Simulation summary

Compound, Symmetry, Functional, Calculated energy band gap [eV]
rhombohedral MgLa2HfO6, No. 148, DFT-PBEsol, 4.4